Computed values

LaLuSc2O6 (No. 121) was studied in DFT (PBEsol), where its formation energy equals -3.46 eV per atom.